Computed values

1. Ti₂GeN (space group No. 194): GGA-PBEsol bulk modulus 181 GPa